DFT results

Fe2Ni12AlGa [I4/mmm] | SOGGA11 (remark: doubtful: it includes the strain energy of another functional's geometry) | mixing enthalpy with respect to P4/mmm FeNi6Ga and P4/mmm FeNi6Al 0.842 meV/atom